1. Sr₄WN₄Cl₂ (P2₁/m, monoclinic): r2SCAN electron effective mass m_e* along the b direction 0.49 m_0, m_e* at 15° from [101] 0.58 m_0, conduction-band effective mass along the [10−1] axis 0.64 m_0
2. Cd₂ZnS₃ (Imm2, orthorhombic): r2SCAN electron effective mass m_e* along the b direction 0.17 m_0, effective mass of electrons along the crystallographic a axis 0.18 m_0, electron effective mass along c 0.18 m_0
3. AgAuS4 (P2/c): r2SCAN m_e* (6° from [100]) 0.29 m_0, effective mass of electrons at an angle of 6° to the normal of the ab plane 0.47 m_0, electron effective mass m_e* along the b direction 0.93 m_0
4. Pt2SnSe6 (C2/m): r2SCAN+rVV10 m_e* at 16° from [101] 0.36 m_0, m_e* at 8° from [10−1] 0.54 m_0, electron effective mass m_e* along the b direction 0.63 m_0
5. CdGa₂Cl₄ (Pbam, orthorhombic): r2SCAN+rVV10 electron effective mass along c 0.33 m_0, effective mass of electrons along the crystallographic a axis 0.77 m_0, electron effective mass m_e* along the b direction 8.9 m_0
6. atacamite (Cu₂(OH)₃Cl): r2SCAN effective mass of electrons along the crystallographic a axis 2.3 m_0, electron effective mass along c 10 m_0, electron effective mass m_e* along the b direction 37 m_0
7. AsHS2 (Pna21): r2SCAN+rVV10 electron effective mass m_e* along the b direction 1.1 m_0, effective mass of electrons along the crystallographic a axis 1.4 m_0, electron effective mass along c 1.8 m_0
8. C₁₅H₁₀ClFO (P-1, triclinic): r2SCAN+rVV10 m_e* at 10° from [1−10] 3.9 m_0, m_e* at 24° from [110] 8.6 m_0
9. LaGdS₃ (Pnma, orthorhombic): r2SCAN electron effective mass m_e* along the b direction 0.46 m_0, electron effective mass along c 0.50 m_0, effective mass of electrons along the crystallographic a axis 0.52 m_0
10. MnH₂P₄O₁₂ (P2₁/c, monoclinic): r2SCAN+U effective mass of electrons at an angle of 4° to the normal of the ab plane 0.51 m_0, m_e* (4° from [100]) 0.54 m_0, electron effective mass m_e* along the b direction 0.55 m_0
11. PtC₄O₂N₂H₁₀Cl₂ (P-1, triclinic): r2SCAN+rVV10 effective electron mass at 13° to the b* axis 1.6 m_0, m_e* at 12° from [10−1] 6.8 m_0, m_e* (31° from [100]) 8.8 m_0
12. KYHP₃O₁₀ (P-1, triclinic): r2SCAN m_e* at 9° from c 0.51 m_0, electron effective mass at 14° from the b axis 0.54 m_0, electron effective mass at 13° from the normal to the bc plane 0.61 m_0
13. C₁₃H₈Cl₂O (C2/c, monoclinic): r2SCAN+rVV10 m_e* at 2° from c 3.0 m_0, electron effective mass m_e* along the b direction 7.5 m_0, electron effective mass at 2° from the normal to the bc plane 22 m_0
14. EuYSi₂O₇ (C2, monoclinic): r2SCAN m_e* at 26° from [101] 7.1 m_0, electron effective mass m_e* along the b direction 9.6 m_0
15. Rb₃K₄AgF₈ (C2/m, monoclinic): r2SCAN electron effective mass m_e* along the b direction 0.70 m_0, m_e* (14° from [100]) 0.71 m_0, effective mass of electrons at an angle of 14° to the normal of the ab plane 0.77 m_0
16. Tm(HCO₂)₃ (R3m, rhombohedral): r2SCAN m_e* in the ab plane 1.2 m_0, electron effective mass along c 1.6 m_0